First-principles data

DFT (r2SCAN) gives La4GePTe2 in Cmmm, no. 65 a calculated density of 5.955 g cm⁻³ and an average nearest-neighbor distance of 3.157 Å. DFT-PBEsol gives FeCoMnNi in P2/m, no. 10 (on the lattice of FeCoPtNi) an average nearest-neighbor distance of 2.540 Å and a mean Mn-site bond distance (CN = 12) of 2.570 Å. DFT (r2SCAN) gives Rb2K2CdBi2 in R-3m, no. 166 (+1% biaxial strain in the (10-10) plane) an E_strained − E_unstrained of 0.662 meV per atom and a mean in-plane normal stress in the tension-positive convention of 0.249 GPa. TM gives PtCu3 in P4/nmm, no. 129 (-2.4% biaxial strain in the (001) plane) a calculated VBM–CBM gap of 0.00 eV. As measured, unstrained PtCu3 (disordered fcc (A1), Fm-3m) has a band gap of 0 eV (metallic, no gap).